First-principles data

gaseous Sc(NMe2)2(OH)⁺, doublet, cation of: bis(dimethylamido)(hydroxo)scandium
functional: ωB97X-D3(BJ)
zero-point energy correction: 4.762 eV